compound	system	method	remark	result
gaseous MoOCl(NH2)	name: amidochlorooxomolybdenum	ωB97X-D3(BJ)	a ground state's spin is unsure	Hirshfeld charge q(Mo) 0.73 e; Hirshfeld charge q(O) -0.34 e; Hirshfeld charge q(Cl) -0.27 e; Hirshfeld charge of the amido ligand -0.12 e; unpaired spin population on molybdenum from Hirshfeld analysis 1.82; unpaired spin population on oxygen from Hirshfeld analysis -0.03
gaseous MoCl3Br2⁻	triplet, anion of: dibromotrichloromolybdenum	ωB97X-D3(BJ)	-	Hirshfeld charge q(Mo) 0.48 e; charge on each chlorine atom by Hirshfeld partitioning -0.23 e; charge on each bromine atom by Hirshfeld partitioning -0.39 e; unpaired spin population on molybdenum from Hirshfeld analysis 1.64; spin population (Hirshfeld) of each chlorine atom 0.05; spin population (Hirshfeld) of each bromine atom 0.10
gaseous MoCl(NH2)	name: amidochloromolybdenum	ωB97X-D3(BJ)	-	Hirshfeld charge q(Mo) 0.46 e; Hirshfeld charge q(Cl) -0.31 e; Hirshfeld charge of the amido ligand -0.15 e; unpaired spin population on molybdenum from Hirshfeld analysis 3.80; unpaired spin population on chlorine from Hirshfeld analysis 0.12; Hirshfeld ρ_spin(NH2) 0.08
gaseous Mo(CO)5⁻	doublet, anion of: pentacarbonylmolybdenum	ωB97X-D3(BJ)	-	Hirshfeld charge q(Mo) 0.10 e; lowest sum of C and O Hirshfeld charges within one carbonyl ligand -0.26 e; most positive carbonyl ligand charge (Hirshfeld) -0.21 e; unpaired spin population on molybdenum from Hirshfeld analysis 0.35; min. Hirshfeld spin on one CO ligand -0.04; Hirshfeld spin pop. per CO ligand (max) 0.17
gaseous Mo(EtCp)(CO)2(NO)⁻	doublet, anion of: dicarbonyl(ethylcyclopentadienyl)(nitrosyl)molybdenum	ωB97X-D3(BJ)	-	Hirshfeld charge q(Mo) 0.32 e; net Hirshfeld charge on the ethylcyclopentadienyl (EtCp) ligand -0.35 e; stockholder (Hirshfeld) charge on each carbon monoxide ligand -0.29 e; Hirshfeld charge on the nitrosyl ligand -0.39 e; unpaired spin population on molybdenum from Hirshfeld analysis -0.05; Hirshfeld spin population on the ethylcyclopentadienyl ligand 0.04
gaseous MoO2Cl(OMe)⁺	doublet, cation of: chloro(methoxo)dioxomolybdenum	ωB97X-D3(BJ)	-	Hirshfeld charge q(Mo) 1.05 e; minimum Hirshfeld atomic charge among terminal O atoms on the central Mo -0.23 e; Hirshfeld charge of the most positive terminal O attached to the central Mo -0.22 e; Hirshfeld charge q(Cl) -0.03 e; charge on the MeO ligand from Hirshfeld population analysis 0.43 e; unpaired spin population on molybdenum from Hirshfeld analysis -0.02
gaseous Mo(iPrCp)2⁻	doublet, anion of: bis(isopropylcyclopentadienyl)molybdenum	ωB97X-D3(BJ)	-	Hirshfeld charge q(Mo) 0.30 e; Hirshfeld charge on each isopropylcyclopentadienyl ligand -0.65 e; unpaired spin population on molybdenum from Hirshfeld analysis 0.83; Hirshfeld spin population on each isopropylcyclopentadienyl ligand 0.08
gaseous Mo(NtBu)(OH)2	name: (tert-butylimido)dihydroxomolybdenum	ωB97X-D3(BJ)	a ground state's spin is unsure	Hirshfeld charge q(Mo) 0.56 e; Hirshfeld (stockholder) charge of the t-BuN moiety -0.18 e; Hirshfeld (stockholder) charge on each hydroxo group -0.19 e
gaseous MoH(CO)4⁺	singlet, cation of: tetracarbonylhydridomolybdenum	ωB97X-D3(BJ)	-	Hirshfeld charge q(Mo) 0.60 e; Hirshfeld charge q(H) 0.02 e; lowest sum of C and O Hirshfeld charges within one carbonyl ligand 0.07 e; most positive carbonyl ligand charge (Hirshfeld) 0.14 e
gaseous MoCl(CO)5⁺	triplet, cation of: pentacarbonylchloromolybdenum	ωB97X-D3(BJ)	-	Hirshfeld charge q(Mo) 0.41 e; Hirshfeld charge q(Cl) -0.11 e; lowest sum of C and O Hirshfeld charges within one carbonyl ligand 0.13 e; most positive carbonyl ligand charge (Hirshfeld) 0.17 e; unpaired spin population on molybdenum from Hirshfeld analysis 1.27; unpaired spin population on chlorine from Hirshfeld analysis 0.32
gaseous Mo(C6H6)	name: (benzene)molybdenum	ωB97X-D3(BJ)	-	Hirshfeld charge q(Mo) 0.41 e; Hirshfeld charge on the benzene ligand -0.41 e
gaseous Mo(CO)(CNMe)⁺	sextet, cation of: carbonyl(methyl isocyanide)molybdenum	ωB97X-D3(BJ)	-	Hirshfeld charge q(Mo) 0.53 e; CO ligand charge (Hirshfeld) 0.16 e; Hirshfeld charge on the methyl isocyanide ligand 0.31 e; unpaired spin population on molybdenum from Hirshfeld analysis 4.58; Hirshfeld spin density on the CO ligand 0.25; Hirshfeld spin population on the methyl isocyanide ligand 0.17
gaseous MoCp2(OH)2⁻	quartet, rearranged, anion of: bis(cyclopentadienyl)dihydroxomolybdenum	ωB97X-D3(BJ)	a ground state's spin is unsure	Hirshfeld charge q(Mo) 0.59 e; unpaired spin population on molybdenum from Hirshfeld analysis 2.33
gaseous Mo(CO)3	name: tricarbonylmolybdenum	ωB97X-D3(BJ)	-	Hirshfeld charge q(Mo) 0.50 e; stockholder (Hirshfeld) charge on each carbon monoxide ligand -0.17 e
gaseous MoCl4(OMe)⁻	triplet, anion of: tetrachloro(methoxo)molybdenum	ωB97X-D3(BJ)	-	Hirshfeld charge q(Mo) 0.57 e; algebraically smallest Hirshfeld charge of an individual chlorine atom -0.40 e; most positive Cl net atomic charge by Hirshfeld partitioning -0.29 e; charge on the MeO ligand from Hirshfeld population analysis -0.22 e; unpaired spin population on molybdenum from Hirshfeld analysis 1.64; minimum Cl atomic spin population (Hirshfeld) 0.05
gaseous MoFCl4⁺	singlet, cation of: tetrachlorofluoromolybdenum	ωB97X-D3(BJ)	-	Hirshfeld charge q(Mo) 0.88 e; Hirshfeld charge q(F) -0.15 e; algebraically smallest Hirshfeld charge of an individual chlorine atom 0.03 e; most positive Cl net atomic charge by Hirshfeld partitioning 0.08 e
gaseous MoCl5(NMe3)	name: pentachloro(trimethylamine)molybdenum	ωB97X-D3(BJ)	-	Hirshfeld charge q(Mo) 0.66 e; algebraically smallest Hirshfeld charge of an individual chlorine atom -0.22 e; most positive Cl net atomic charge by Hirshfeld partitioning -0.13 e; Hirshfeld charge on the trimethylamine ligand 0.17 e; unpaired spin population on molybdenum from Hirshfeld analysis 0.80; minimum Cl atomic spin population (Hirshfeld) -0.01
gaseous Mo(PF3)4	name: tetrakis(trifluorophosphine)molybdenum	ωB97X-D3(BJ)	-	Hirshfeld charge q(Mo) 0.15 e; least positive Hirshfeld charge on one trifluorophosphine ligand -0.09 e; most positive Hirshfeld charge on one trifluorophosphine ligand 0.01 e
gaseous MoCpCl(CO)3⁺	doublet, cation of: tricarbonylchloro(cyclopentadienyl)molybdenum	ωB97X-D3(BJ)	-	Hirshfeld charge q(Mo) 0.46 e; Hirshfeld fragment charge of Cp 0.35 e; Hirshfeld charge q(Cl) -0.20 e; lowest sum of C and O Hirshfeld charges within one carbonyl ligand 0.09 e; most positive carbonyl ligand charge (Hirshfeld) 0.15 e; unpaired spin population on molybdenum from Hirshfeld analysis 0.64
gaseous MoS3⁻	doublet, anion of: molybdenum trisulfide	ωB97X-D3(BJ)	-	Hirshfeld charge q(Mo) 0.36 e; charge on each sulfur atom by Hirshfeld partitioning -0.45 e; unpaired spin population on molybdenum from Hirshfeld analysis 1.09; spin population (Hirshfeld) of each sulfur atom -0.03
gaseous Mo(NtBu)2(OH)2⁻	doublet, anion of: bis(tert-butylimido)dihydroxomolybdenum	ωB97X-D3(BJ)	-	Hirshfeld charge q(Mo) 0.66 e; least positive Hirshfeld charge on one tert-butylimido ligand -0.50 e; most positive Hirshfeld charge on one tert-butylimido ligand -0.46 e; least positive Hirshfeld partial charge on a hydroxide ligand -0.36 e; highest net Hirshfeld charge of any hydroxido ligand -0.35 e; unpaired spin population on molybdenum from Hirshfeld analysis 0.86
gaseous Mo(C2H4)(CO)4⁺	doublet, cation of: tetracarbonyl(ethylene)molybdenum	ωB97X-D3(BJ)	-	Hirshfeld charge q(Mo) 0.48 e; ethylene ligand charge (Hirshfeld) 0.16 e; lowest sum of C and O Hirshfeld charges within one carbonyl ligand 0.07 e; most positive carbonyl ligand charge (Hirshfeld) 0.15 e; unpaired spin population on molybdenum from Hirshfeld analysis 0.73; Hirshfeld spin population on the ethylene ligand 0.02
gaseous MoO⁺	quartet, cation of: molybdenum monoxide	ωB97X-D3(BJ)	a ground state's spin is unsure	Hirshfeld charge q(Mo) 1.14 e; Hirshfeld charge q(O) -0.14 e; unpaired spin population on molybdenum from Hirshfeld analysis 3.07; unpaired spin population on oxygen from Hirshfeld analysis -0.07
gaseous MoEtCl⁻	sextet, rearranged, anion of: chloro(ethyl)molybdenum	ωB97X-D3(BJ)	-	Hirshfeld charge q(Mo) 0.05 e; Hirshfeld charge q(Cl) -0.54 e; unpaired spin population on molybdenum from Hirshfeld analysis 4.68; unpaired spin population on chlorine from Hirshfeld analysis 0.14